DFT results

We ran RPBE//rev-vdW-DF2 on NO adlayer on the Al/Ni-terminated NiAl(110) surface (0.94 nm² cell) (remark: not checked against measurements; the surface itself rearranges; lies above a mixture of thinner and denser layers in rev-vdW-DF2) and found that its ΔE_ads per adsorbate (mean, 10.7 nm^-2, negative = exothermic) is -0.75 eV.

When the reaction Si-O + H2 → Si-H + H-O of one molecule with one Si-O bond in a-SiOCN (11 at.% H, Si40O40N18C10H14 supercell) (at one 1.66 Å bond picked for a low product, with the attacked Si bonded to 2 O, 1 N and 1 C, and the leaving O to 2 Si at an angle of 172° to the bond, at the transition state) is calculated with r²SCAN+rVV10 (remark: the glass is a bond-switching model), the Bader charge on Si at the site of attack is 3.03 e, the net atomic charge of the leaving O from Bader analysis is -1.50 e, the AIM charge on the attacking hydrogen atom from the reactant molecule is -0.46 e and the Bader charge of the transferred hydrogen is 0.39 e.